[r2SCAN+U] TlBa2Cu2CmO7 (space group Pmm2): enthalpy of formation = -2.1 eV/atom
[r2SCAN+U] 3R-silver cobaltite: enthalpy of formation = -0.9 eV/atom
[DFT-r2SCAN] Nb2Ta5W (space group Pbam): enthalpy of formation = 0.0 eV/atom
[DFT-r2SCAN] IrMgSb (space group Pnma): enthalpy of formation = -0.4 eV/atom
[DFT-r2SCAN] GeNNb3 (space group Cmcm): enthalpy of formation = -0.8 eV/atom
[DFT-r2SCAN] Ga5Ni4Rh (space group P4/mmm): enthalpy of formation = -0.4 eV/atom
[DFT-r2SCAN] Rh5UZn2 (space group I4/mmm): enthalpy of formation = -0.6 eV/atom
[r2SCAN+U] CoF6In (space group P-1): enthalpy of formation = -2.5 eV/atom
[DFT-r2SCAN] Cu5MgO8 (space group F-43m): enthalpy of formation = -1.0 eV/atom
[DFT-r2SCAN] Ag2La5 (space group C2/c): enthalpy of formation = -0.1 eV/atom
[DFT-r2SCAN] PdTiV2 (space group P4_2/mmc): enthalpy of formation = -0.2 eV/atom
[DFT-r2SCAN] Ag2PdPt5 (space group I4/mmm): enthalpy of formation = 0.0 eV/atom
[r2SCAN+U] MoO6Sr2V (space group Cmme): enthalpy of formation = -2.8 eV/atom
[DFT-r2SCAN] Np3O12PaRb4 (space group C2/m): enthalpy of formation = -3.0 eV/atom
[r2SCAN+U] Li4O6SnV (space group C2): enthalpy of formation = -2.3 eV/atom
[DFT-r2SCAN] AgLiSe (space group Fddd): enthalpy of formation = -0.8 eV/atom
[r2SCAN+rVV10] Sr3Ag4Sb4 (space group Immm): enthalpy of formation = -0.7 eV/atom
[r2SCAN+rVV10] BiBr6CdTl (space group P-31c): enthalpy of formation = -0.9 eV/atom
[DFT-r2SCAN] CoMn2 (space group Imma): enthalpy of formation = -0.1 eV/atom
[DFT-r2SCAN] Ni3SiV2 (space group P6_3/mmc): enthalpy of formation = -0.4 eV/atom
[DFT-r2SCAN] Ge4RhSnY4 (space group C2/m): enthalpy of formation = -0.9 eV/atom
[DFT-r2SCAN] CuKS4U (space group P-1): enthalpy of formation = -1.2 eV/atom
[DFT-r2SCAN] F6Fr3Zn (space group Fm-3m): enthalpy of formation = -2.6 eV/atom
[DFT-r2SCAN] GaIn4Rh5 (space group P4/mmm): enthalpy of formation = -0.6 eV/atom
[DFT-r2SCAN] Rh2S9Ti4 (space group P-3c1): enthalpy of formation = -1.2 eV/atom
[DFT-r2SCAN] B6NbSc2 (space group P6/mmm): enthalpy of formation = -1.0 eV/atom
[DFT-r2SCAN] AsBaO6Pd (space group P312): enthalpy of formation = -1.4 eV/atom
[DFT-r2SCAN] FrN2V (space group Fd-3m): enthalpy of formation = -0.9 eV/atom
[DFT-r2SCAN] GaPt6Zr (space group P4/mmm): enthalpy of formation = -0.8 eV/atom
[r2SCAN+rVV10] MoS8Ta4 (space group P-3m1): enthalpy of formation = -1.1 eV/atom
[DFT-r2SCAN] AlCo2Gd6 (space group Immm): enthalpy of formation = -0.1 eV/atom
[r2SCAN+rVV10] MgTe2Zn (space group I-42d): enthalpy of formation = -0.8 eV/atom